First-principles data

Q: What does r2SCAN meta-GGA give for the (001) surface of Hf2TiO6 (P42/mnm) (14.0 Å film)?
A: The γ_surf is 2.20 J m-2.

Q: What does HSE06 hybrid DFT give for Cr substituting for In (11-fold site) in Ni2In3 (P-3m1) (1 in 18)?
A: The density of states within about 0.4 eV of the Fermi energy is 0.295 states/eV per atom, the spin polarization near EF is 3.29 %, the M_tot per cell is 4.726 μB and the largest atomic spin magnetic moment is 3.961 μB.

Q: What does DFT (PBEsol) give for LaPPd2Sb (P4/nmm, #129) (remark: doubtful)?
A: The density of states within about 0.2 eV of the Fermi energy is 0.350 states/eV per atom.

Task: estimate the DFT (PBEsol) result for a substitutional bismuth impurity at the lead site (BiPb) in CdPbRb2 (Cmcm, #63) (1 in 8) (remark: doubtful).
Answer: substitution energy E_sub -0.62 eV

Q: What does HSE06 hybrid DFT give for the (110) NbRu2Zr surface (Fm-3m, #225) (9.0 Å film)?
A: The computed Eg is 0.00 eV.

Q: What does r2SCAN meta-GGA give for a neutral Si vacancy in Hf2TiSi2 (P4/mbm) (30-atom cell, from the pure elements)?
A: The E_f is 3.69 eV.

Q: What does vdW-DF-C09 give for a substitutional nitrogen impurity at the oxygen site (NO) (site 1 of 3) in O2Si (I41/amd, #141) (6.25% N)?
A: The M_tot per cell is 1 μB and the largest atomic spin magnetic moment is 0.698 μB.

Task: estimate the SevenNet-0 (machine-learned potential) result for neutral antisite manganese on the platinum sublattice (MnPt) in IrMnPt2 (P4/mmm, #123) (32-atom cell, from the pure elements).
Answer: E_f -0.08 eV

Task: estimate the PET-OMAD-S (machine-learned potential) result for Al2Hf3In2Ti (I4mm, #107).
Answer: vt (polycrystal) 2.412 km/s and θD^el 299.5 K

Q: What does DFT (PBEsol) give for the (100) Ag3PTe4 surface (Pmn21, #31) (8.7 Å film)?
A: The computed Eg^dir is 1.062 eV.

Q: What does r2SCAN meta-GGA give for Zr substituting for Ca in CaCuIn2 (Cmcm) (1 in 8)?
A: The density of states within about 0.4 eV of the Fermi energy is 0.340 states/eV per atom.

Task: estimate the DFT (PBEsol) result for the (110) surface of SrCoTeO5 (C2/c) (10.4 Å film).
Answer: total magnetic moment per atom 0.38 μB/atom

Task: estimate the r2SCAN+rVV10 result for a substitutional vanadium impurity at the manganese site in MnTe2 (P-3m1, #164) (1 in 9) (remark: doubtful: it includes the strain energy of another functional's geometry).
Answer: substitution energy E_sub -0.08 eV

Q: What does PET-OMat-S (machine-learned potential) give for Si substituting for Se in rock-salt MgSe (Fm-3m) (1 in 27)?
A: The substitution energy E_sub is 4.66 eV.

Task: estimate the r2SCAN+rVV10 result for a substitutional gallium impurity at the iron site (GaFe) in β-FeLiO4P (1 in 4) (remark: doubtful: the reference from which the result counts may be unsound).
Answer: substitution energy E_sub 1.00 eV

Task: estimate the HISS result for the (10-10) AgCuF6 surface (R-3, #148) (6.1 Å film).
Answer: ionization potential 10.83 eV

Task: estimate the r2SCAN meta-GGA result for a substitutional lead impurity at the antimony site (PbSb) (4-fold site) in Ba2Cu4GeSb3 (C222, #21) (1 in 9).
Answer: unit-cell edge length a 6.489 Å, lattice parameter b 6.509 Å, unit cell dimension c 10.79 Å, average of the 4 shortest interatomic distances from the doping site 2.711 Å and volume change per atom 0.479 %

Q: What does r2SCAN meta-GGA give for a substitutional niobium impurity at the molybdenum site (NbMo) in MoSnW (I4/mmm, #139) (1 in 10)?
A: The unit-cell edge length a is 3.203 Å, the unit cell dimension c is 22.00 Å, the average of the 13 shortest interatomic distances from the doping site is 2.960 Å and the volume change per atom is 0.576 %.

Q: What does HSE06 hybrid DFT give for the (10-10) Au4CuMg2Sn surface (R-3m, #166) (5.3 Å film)?
A: The computed Eg is 0.00 eV.

Q: What does r2SCAN meta-GGA give for CdSSe2Zn2 (Cm, #8)?
A: The average volume per atom is 23.4 A^3/atom.

Task: estimate the r2SCAN meta-GGA result for a substitutional manganese impurity at the bismuth site (MnBi) (5-fold site) in AuBi2Sn (P4/nmm, #129) (1 in 16).
Answer: density of states within about 0.4 eV of the Fermi energy 0.511 states/eV per atom, spin polarization near EF -2.08 %, M_tot per cell 3.771 μB and largest atomic spin magnetic moment 4.312 μB

Q: What does r2SCAN meta-GGA give for a thin film exposing the (001) face of Au2Cu (about 11 Å thick, with Pd for the outermost Au)?
A: The density of states within about 0.2 eV of the Fermi energy is 0.433 states/eV per atom.

Task: estimate the r2SCAN+rVV10 result for a substitutional sodium impurity at the nickel site (NaNi) in BNi2 (I4/mcm, #140) (1 in 16).
Answer: substitution energy E_sub 2.92 eV

Q: What does SevenNet-0 (machine-learned potential) give for Sc substituting for Ta (site 3 of 3) in Ta5Mo (C2/m) (1 in 20)?
A: The substitution energy E_sub is 0.74 eV.